AuSmGe (Cmc2_1) ((0001) plane strained biaxially by -3%, remaining dimensions unchanged) was studied in DFT-PBEsol, where its magnetization M equals 0.00 μB/atom.
Within rVV10, ordered TiS1.5Te0.5 (P3m1) (under an applied pressure of 4 GPa) is found to have an atomic volume of 19.9 Å³ per atom.